formula, symmetry, functional, remark, energy of mixing from KLiAg2I4 and KNaAg2I4 in the I222 structure [meV/atom]
Ag4 I8 K2 Li1 Na1, P222, PBEsol, doubtful: the cell and its end members may not have kept one structure, 4.788